Relaxed structures from a DFT study of NH2 adsorbed on Ru(10-15) precovered with 1.8 (Cp) per nm²

They can include metastable forms and reference structures, such as a clean host or a free molecule. Learned potentials proposed many of the starting structures, and made any amorphous part.

A slab (C15H17NRu100), relaxed in rev-vdW-DF2 with the first 50 atoms held:
133
Lattice="14.2115 0 0 -6.4626 11.9131 0 0 0 22.5" pbc="T T F"
Ru 7.378 0.919 6
Ru 6.086 3.301 6
Ru 4.793 5.684 6
Ru 3.501 8.067 6
Ru 2.208 10.449 6
Ru 0.273 0.148 6.134
Ru -1.02 2.53 6.134
Ru -2.312 4.913 6.134
Ru -3.605 7.296 6.134
Ru -4.897 9.678 6.134
Ru 4.793 1.058 6.804
Ru 3.501 3.441 6.804
Ru 2.208 5.824 6.804
Ru 0.916 8.206 6.804
Ru -0.377 10.589 6.804
Ru 11.899 0.287 6.937
Ru 10.607 2.67 6.937
Ru 9.314 5.053 6.937
Ru 8.022 7.435 6.937
Ru 6.729 9.818 6.937
Ru 2.208 1.198 7.607
Ru 0.916 3.581 7.607
Ru -0.377 5.963 7.607
Ru -1.669 8.346 7.607
Ru -2.962 10.729 7.607
Ru 9.314 0.427 7.741
Ru 8.022 2.81 7.741
Ru 6.729 5.192 7.741
Ru 5.437 7.575 7.741
Ru 4.144 9.957 7.741
Ru -0.377 1.338 8.411
Ru -1.669 3.72 8.411
Ru -2.962 6.103 8.411
Ru -4.254 8.485 8.411
Ru -5.547 10.868 8.411
Ru 6.729 0.567 8.544
Ru 5.437 2.949 8.544
Ru 4.144 5.332 8.544
Ru 2.852 7.714 8.544
Ru 1.559 10.097 8.544
Ru 11.25 1.477 9.214
Ru 9.957 3.86 9.214
Ru 8.665 6.242 9.214
Ru 7.372 8.625 9.214
Ru 6.08 11.008 9.214
Ru 4.144 0.706 9.348
Ru 2.852 3.089 9.348
Ru 1.559 5.471 9.348
Ru 0.267 7.854 9.348
Ru -1.026 10.237 9.348
Ru 8.67 1.623 10.003
Ru 7.377 4.003 10.01
Ru 6.086 6.385 10.013
Ru 4.791 8.768 10.019
Ru 3.501 11.149 10.007
Ru 1.568 0.855 10.125
Ru 0.275 3.234 10.132
Ru -1.024 5.615 10.114
Ru -2.305 7.996 10.129
Ru -3.6 10.383 10.117
Ru 6.083 1.753 10.797
Ru 4.785 4.143 10.795
Ru 3.498 6.524 10.78
Ru 2.203 8.91 10.784
Ru 0.914 11.294 10.786
Ru 13.17 0.986 10.937
Ru 11.894 3.368 10.927
Ru 9.293 8.124 10.927
Ru 8.015 10.511 10.916
Ru 10.591 5.734 10.951
Ru 3.481 1.896 11.617
Ru 2.182 4.268 11.633
Ru 0.865 6.639 11.615
Ru -0.403 9.033 11.638
Ru 10.578 1.108 11.71
Ru 9.277 3.496 11.721
Ru 7.992 5.879 11.738
Ru 6.703 8.267 11.72
Ru 5.419 10.649 11.714
Ru -1.684 11.428 11.656
Ru 0.86 2.05 12.327
Ru -0.388 4.423 12.317
Ru -1.72 6.805 12.332
Ru -2.984 9.13 12.319
Ru -4.263 11.54 12.372
Ru 7.965 1.244 12.48
Ru 6.712 3.644 12.456
Ru 5.414 5.965 12.467
Ru 2.805 10.806 12.455
Ru 4.132 8.421 12.553
Ru 12.54 2.246 13.128
Ru 9.996 6.973 13.078
Ru 8.693 9.346 13.12
Ru 7.433 11.731 13.113
Ru 11.294 4.588 13.155
Ru 2.869 6.162 13.246
Ru 1.55 8.567 13.244
Ru 0.302 10.986 13.217
Ru 5.53 1.367 13.293
Ru 4.148 3.839 13.282
C -4.23 11.449 14.605
C 4.638 7.917 14.738
C 3.947 9.166 14.74
N 4.721 2.546 14.815
H 5.72 7.817 14.827
H 4.44 10.135 14.829
C 1.005 0.311 14.87
H 9.395 2.978 14.93
H -3.242 11.851 14.855
C 10.448 3.25 14.987
C -4.561 10.048 14.964
H 1.03 1.379 15.088
C 11.541 2.285 15.067
C 3.688 6.851 15.107
C 2.54 8.93 15.111
C -1.451 3.047 15.192
C -1.833 4.468 15.221
H 3.94 2.113 15.321
C 10.948 4.558 15.286
C 2.39 7.49 15.268
H -3.807 9.339 15.31
C 8.258 9.978 15.29
C 7.7 11.328 15.263
H 11.387 1.246 15.361
H 5.399 2.901 15.495
H -1.146 5.277 15.464
H -0.518 2.691 15.628
H 10.36 5.415 15.615
H 3.999 5.982 15.691
H 1.967 9.657 15.69
H 1.555 7.029 15.796
H 7.767 9.14 15.786
H 6.793 11.614 15.798

A slab (C15H17NRu100), relaxed in rev-vdW-DF2 with the first 50 atoms held:
133
Lattice="14.2115 0 0 -6.4626 11.9131 0 0 0 22.5" pbc="T T F"
Ru 7.378 0.919 6
Ru 6.086 3.301 6
Ru 4.793 5.684 6
Ru 3.501 8.067 6
Ru 2.208 10.449 6
Ru 0.273 0.148 6.134
Ru -1.02 2.53 6.134
Ru -2.312 4.913 6.134
Ru -3.605 7.296 6.134
Ru -4.897 9.678 6.134
Ru 4.793 1.058 6.804
Ru 3.501 3.441 6.804
Ru 2.208 5.824 6.804
Ru 0.916 8.206 6.804
Ru -0.377 10.589 6.804
Ru 11.899 0.287 6.937
Ru 10.607 2.67 6.937
Ru 9.314 5.053 6.937
Ru 8.022 7.435 6.937
Ru 6.729 9.818 6.937
Ru 2.208 1.198 7.607
Ru 0.916 3.581 7.607
Ru -0.377 5.963 7.607
Ru -1.669 8.346 7.607
Ru -2.962 10.729 7.607
Ru 9.314 0.427 7.741
Ru 8.022 2.81 7.741
Ru 6.729 5.192 7.741
Ru 5.437 7.575 7.741
Ru 4.144 9.957 7.741
Ru -0.377 1.338 8.411
Ru -1.669 3.72 8.411
Ru -2.962 6.103 8.411
Ru -4.254 8.485 8.411
Ru -5.547 10.868 8.411
Ru 6.729 0.567 8.544
Ru 5.437 2.949 8.544
Ru 4.144 5.332 8.544
Ru 2.852 7.714 8.544
Ru 1.559 10.097 8.544
Ru 11.25 1.477 9.214
Ru 9.957 3.86 9.214
Ru 8.665 6.242 9.214
Ru 7.372 8.625 9.214
Ru 6.08 11.008 9.214
Ru 4.144 0.706 9.348
Ru 2.852 3.089 9.348
Ru 1.559 5.471 9.348
Ru 0.267 7.854 9.348
Ru -1.026 10.237 9.348
Ru 8.668 1.618 10.008
Ru 7.375 4.003 10.008
Ru 6.087 6.384 10.002
Ru 4.792 8.772 10.01
Ru 3.502 11.148 10.026
Ru 1.577 0.85 10.128
Ru 0.272 3.242 10.12
Ru -1.024 5.616 10.128
Ru -2.312 7.994 10.133
Ru -3.608 10.382 10.113
Ru 6.084 1.756 10.794
Ru 4.786 4.147 10.798
Ru 3.501 6.523 10.785
Ru 2.204 8.903 10.783
Ru 0.91 11.294 10.781
Ru 13.172 0.973 10.921
Ru 11.883 3.348 10.907
Ru 10.578 5.749 10.931
Ru 9.304 8.136 10.931
Ru 8.008 10.503 10.951
Ru 3.486 1.889 11.616
Ru 0.888 6.642 11.641
Ru -0.431 9.022 11.611
Ru -1.701 11.421 11.638
Ru 10.574 1.124 11.731
Ru 9.278 3.486 11.745
Ru 2.189 4.282 11.654
Ru 7.987 5.871 11.718
Ru 6.697 8.263 11.715
Ru 5.431 10.648 11.723
Ru 0.911 2 12.301
Ru -1.721 6.806 12.324
Ru -2.975 9.188 12.315
Ru -4.3 11.573 12.329
Ru -0.427 4.397 12.428
Ru 7.949 1.284 12.471
Ru 6.715 3.643 12.457
Ru 5.392 5.996 12.479
Ru 4.12 8.375 12.456
Ru 2.843 10.787 12.555
Ru 12.559 2.153 13.112
Ru 11.199 4.529 13.089
Ru 9.978 7.015 13.126
Ru 7.424 11.757 13.076
Ru 2.922 6.184 13.217
Ru 1.559 8.532 13.24
Ru 8.713 9.363 13.159
Ru 0.264 10.952 13.246
Ru 5.485 1.382 13.282
Ru 4.144 3.887 13.29
C -0.021 3.97 14.662
C -0.863 5.119 14.701
C 3.362 10.21 14.741
C 2.694 11.47 14.744
H 9.665 0.517 14.841
N 4.676 2.557 14.804
H 1.065 4.006 14.761
H -0.496 6.145 14.776
H 4.443 10.094 14.834
C -0.841 2.789 15.006
H 6.944 7.573 15
C 7.977 7.916 15.043
C -2.225 4.709 15.055
C 9.13 7.031 15.117
C 2.397 9.158 15.11
C 1.281 11.256 15.11
C 12.013 3.257 15.185
C -3.913 7.88 15.168
C -4.387 9.272 15.194
H 3.874 2.123 15.273
C 8.391 9.264 15.29
C 1.108 9.818 15.267
H 9.058 5.99 15.435
H -3.749 10.123 15.43
H -0.426 1.927 15.532
H 5.32 2.928 15.507
H -2.927 7.597 15.538
H 7.753 10.08 15.628
H 7.183 0.076 15.694
H 11.226 2.69 15.681
H -2.887 5.341 15.65
H 2.695 8.284 15.693
H 0.265 9.371 15.795

A slab (C15H17NRu100), relaxed in rev-vdW-DF2 with the first 50 atoms held:
133
Lattice="14.2115 0 0 -6.4626 11.9131 0 0 0 22.5" pbc="T T F"
Ru 7.378 0.919 6
Ru 6.086 3.301 6
Ru 4.793 5.684 6
Ru 3.501 8.067 6
Ru 2.208 10.449 6
Ru 0.273 0.148 6.134
Ru -1.02 2.53 6.134
Ru -2.312 4.913 6.134
Ru -3.605 7.296 6.134
Ru -4.897 9.678 6.134
Ru 4.793 1.058 6.804
Ru 3.501 3.441 6.804
Ru 2.208 5.824 6.804
Ru 0.916 8.206 6.804
Ru -0.377 10.589 6.804
Ru 11.899 0.287 6.937
Ru 10.607 2.67 6.937
Ru 9.314 5.053 6.937
Ru 8.022 7.435 6.937
Ru 6.729 9.818 6.937
Ru 2.208 1.198 7.607
Ru 0.916 3.581 7.607
Ru -0.377 5.963 7.607
Ru -1.669 8.346 7.607
Ru -2.962 10.729 7.607
Ru 9.314 0.427 7.741
Ru 8.022 2.81 7.741
Ru 6.729 5.192 7.741
Ru 5.437 7.575 7.741
Ru 4.144 9.957 7.741
Ru -0.377 1.338 8.411
Ru -1.669 3.72 8.411
Ru -2.962 6.103 8.411
Ru -4.254 8.485 8.411
Ru -5.547 10.868 8.411
Ru 6.729 0.567 8.544
Ru 5.437 2.949 8.544
Ru 4.144 5.332 8.544
Ru 2.852 7.714 8.544
Ru 1.559 10.097 8.544
Ru 11.25 1.477 9.214
Ru 9.957 3.86 9.214
Ru 8.665 6.242 9.214
Ru 7.372 8.625 9.214
Ru 6.08 11.008 9.214
Ru 4.144 0.706 9.348
Ru 2.852 3.089 9.348
Ru 1.559 5.471 9.348
Ru 0.267 7.854 9.348
Ru -1.026 10.237 9.348
Ru 8.671 1.627 10.008
Ru 7.382 3.999 10.009
Ru 6.087 6.387 10.009
Ru 4.79 8.767 10.02
Ru 3.5 11.15 10.006
Ru 1.574 0.857 10.134
Ru 0.271 3.233 10.113
Ru -1.015 5.612 10.127
Ru -2.312 8.002 10.116
Ru -3.602 10.381 10.123
Ru 6.086 1.751 10.797
Ru 4.784 4.145 10.794
Ru 3.502 6.523 10.78
Ru 2.201 8.908 10.783
Ru 0.913 11.293 10.786
Ru 13.186 0.984 10.93
Ru 11.889 3.353 10.948
Ru 10.581 5.737 10.927
Ru 9.307 8.13 10.918
Ru 8 10.519 10.937
Ru 3.484 1.901 11.617
Ru 2.183 4.271 11.637
Ru 0.868 6.636 11.61
Ru -0.404 9.036 11.642
Ru 10.572 1.115 11.719
Ru 9.289 3.494 11.736
Ru 7.976 5.881 11.738
Ru 6.711 8.26 11.715
Ru 5.422 10.647 11.699
Ru -1.687 11.419 11.655
Ru 0.915 2.043 12.313
Ru -0.43 4.425 12.331
Ru -1.697 6.75 12.313
Ru -4.301 11.583 12.321
Ru -2.983 9.15 12.38
Ru 7.967 1.249 12.479
Ru 6.716 3.644 12.456
Ru 5.414 5.965 12.466
Ru 2.798 10.801 12.457
Ru 4.132 8.419 12.553
Ru 11.289 4.588 13.078
Ru 9.98 6.959 13.119
Ru 8.718 9.35 13.115
Ru 7.398 11.792 13.136
Ru 12.593 2.212 13.152
Ru 2.869 6.161 13.246
Ru 1.542 8.562 13.239
Ru 0.309 10.993 13.218
Ru 5.515 1.358 13.289
Ru 4.155 3.843 13.283
C -2.957 9.081 14.617
C 4.632 7.923 14.738
C 3.916 9.158 14.738
N 4.728 2.544 14.813
H 5.716 7.842 14.832
H 4.388 10.135 14.832
H -1.984 9.524 14.857
C -4.204 9.82 14.892
H 10.784 0.585 15.019
C 11.832 0.883 15.04
C -3.25 7.67 14.963
C 3.7 6.84 15.107
C 2.514 8.899 15.114
H -4.201 10.883 15.132
C 6.502 11.874 15.112
C -0.057 0.778 15.163
C -0.494 2.184 15.177
H 3.943 2.112 15.312
C 12.287 2.217 15.288
H -2.478 6.973 15.289
C 2.39 7.456 15.268
C 9.571 7.558 15.287
C 8.977 8.892 15.267
H 0.167 3.023 15.389
H 5.411 2.887 15.493
H 6.414 10.852 15.485
H 0.904 0.47 15.576
H 11.672 3.057 15.612
H 4.025 5.972 15.684
H 1.937 9.614 15.704
H 9.1 6.698 15.765
H 1.561 6.978 15.789
H 8.056 9.146 15.795

A slab (C15H17NRu100), relaxed in rev-vdW-DF2 with the first 50 atoms held:
133
Lattice="14.2115 0 0 -6.4626 11.9131 0 0 0 22.5" pbc="T T F"
Ru 7.378 0.919 6
Ru 6.086 3.301 6
Ru 4.793 5.684 6
Ru 3.501 8.067 6
Ru 2.208 10.449 6
Ru 0.273 0.148 6.134
Ru -1.02 2.53 6.134
Ru -2.312 4.913 6.134
Ru -3.605 7.296 6.134
Ru -4.897 9.678 6.134
Ru 4.793 1.058 6.804
Ru 3.501 3.441 6.804
Ru 2.208 5.824 6.804
Ru 0.916 8.206 6.804
Ru -0.377 10.589 6.804
Ru 11.899 0.287 6.937
Ru 10.607 2.67 6.937
Ru 9.314 5.053 6.937
Ru 8.022 7.435 6.937
Ru 6.729 9.818 6.937
Ru 2.208 1.198 7.607
Ru 0.916 3.581 7.607
Ru -0.377 5.963 7.607
Ru -1.669 8.346 7.607
Ru -2.962 10.729 7.607
Ru 9.314 0.427 7.741
Ru 8.022 2.81 7.741
Ru 6.729 5.192 7.741
Ru 5.437 7.575 7.741
Ru 4.144 9.957 7.741
Ru -0.377 1.338 8.411
Ru -1.669 3.72 8.411
Ru -2.962 6.103 8.411
Ru -4.254 8.485 8.411
Ru -5.547 10.868 8.411
Ru 6.729 0.567 8.544
Ru 5.437 2.949 8.544
Ru 4.144 5.332 8.544
Ru 2.852 7.714 8.544
Ru 1.559 10.097 8.544
Ru 11.25 1.477 9.214
Ru 9.957 3.86 9.214
Ru 8.665 6.242 9.214
Ru 7.372 8.625 9.214
Ru 6.08 11.008 9.214
Ru 4.144 0.706 9.348
Ru 2.852 3.089 9.348
Ru 1.559 5.471 9.348
Ru 0.267 7.854 9.348
Ru -1.026 10.237 9.348
Ru 8.67 1.623 10.002
Ru 7.378 4.003 10.009
Ru 6.087 6.385 10.014
Ru 4.787 8.766 10.017
Ru 3.501 11.148 10.008
Ru 1.565 0.858 10.132
Ru 0.274 3.23 10.133
Ru -1.025 5.617 10.114
Ru -2.307 7.998 10.126
Ru -3.604 10.386 10.124
Ru 6.084 1.753 10.797
Ru 4.783 4.143 10.794
Ru 3.497 6.524 10.781
Ru 2.203 8.91 10.785
Ru 0.913 11.294 10.786
Ru 13.169 0.991 10.928
Ru 11.891 3.368 10.928
Ru 9.292 8.123 10.925
Ru 8.007 10.494 10.905
Ru 10.589 5.733 10.954
Ru 3.486 1.895 11.615
Ru 2.178 4.261 11.634
Ru 0.864 6.638 11.616
Ru -0.405 9.034 11.638
Ru 10.576 1.11 11.714
Ru 9.277 3.495 11.722
Ru 7.99 5.877 11.741
Ru 6.702 8.262 11.727
Ru 5.42 10.647 11.731
Ru -1.691 11.431 11.653
Ru 0.869 2.052 12.329
Ru -0.392 4.426 12.315
Ru -1.721 6.809 12.331
Ru -2.979 9.137 12.313
Ru -4.291 11.54 12.398
Ru 7.968 1.244 12.479
Ru 6.712 3.645 12.455
Ru 5.412 5.966 12.467
Ru 2.803 10.805 12.457
Ru 4.13 8.42 12.558
Ru 12.553 2.25 13.126
Ru 9.995 6.985 13.076
Ru 8.694 9.32 13.121
Ru 7.317 11.68 13.078
Ru 11.297 4.591 13.157
Ru 2.867 6.157 13.246
Ru 1.547 8.565 13.244
Ru 0.298 10.986 13.216
Ru 5.534 1.369 13.294
Ru 4.149 3.835 13.283
C -3.966 11.29 14.633
C 1.53 0.432 14.714
C 4.632 7.914 14.745
C 3.937 9.16 14.748
H 1.774 1.498 14.762
N 4.739 2.55 14.822
H 5.715 7.817 14.834
H 4.425 10.132 14.838
H -2.891 11.435 14.752
H 9.472 2.976 14.998
C 10.522 3.26 15.027
C -4.657 10.031 14.989
C 11.628 2.308 15.091
C 3.686 6.843 15.108
C 2.53 8.918 15.115
C -6.225 11.797 15.099
C -1.369 3.087 15.168
C -1.768 4.503 15.191
C 8.166 10.354 15.212
C 11.015 4.578 15.296
C 2.385 7.477 15.268
H 11.492 1.273 15.41
H 3.979 2.109 15.35
H -1.083 5.322 15.407
H 5.431 2.912 15.484
H -4.139 9.203 15.477
H -0.412 2.751 15.567
H 10.427 5.432 15.632
H 13.712 0.443 15.677
H 4 5.973 15.69
H 1.955 9.642 15.697
H 7.449 9.705 15.715
H 1.551 7.011 15.794
